Calculated properties

DFT-HSE06 gives 2H beta-CuCNS (-4.5% uniaxial strain parallel to [11-20]) a lattice constant a of 3.916 Å, a lattice constant c of 10.97 Å, a density of 2.875 g/cm³, a mean distance to the nearest neighbour of 1.475 Å, a shortest distance from C to its first shell of neighbours of 1.161 Å and a longest distance from C to its first shell of neighbours of 1.161 Å. When unstrained CuCNS (β, 2H, P63mc) is measured, a = 3.856, c = 10.97 Å (single crystal, X-ray diffraction). When unstrained CuCNS (phase not stated) is measured, the density is 2843 kg/m³ (298 K).